Computed values

| crystal | case | method | remark | Cl-Ga distance in the product between the atoms that were meant to bond [Å] |
|---|---|---|---|---|
| GaF3(01-12), fivefold site | ligand transfer F* + BCl3 → Cl* + BFCl2, which hands Cl to a top Ga atom (originally bonded to 5 F), surface area of 2.01 nm² per cell | r²SCAN+rVV10 | the ligand ends on another atom | 3.88 |